DFT results

Within DFT (r2SCAN), In$_3$ZnY$_2$ (#25) is found to have a mean Bader charge on yttrium atoms of 1.47 e, a mean Bader charge on zinc atoms of -0.57 e and a mean Bader charge on indium atoms of -0.79 e. Within r2SCAN+rVV10, C$_{15}$H$_{20}$Cl$_2$SiZr (#2) is found to have a mean Bader charge on zirconium atoms of 2.18 e, a mean Bader charge on silicon atoms of 2.94 e, a mean Bader charge on carbon atoms of -0.31 e, a mean Bader charge on hydrogen atoms of 0.05 e and a mean Bader charge on chlorine atoms of -0.68 e.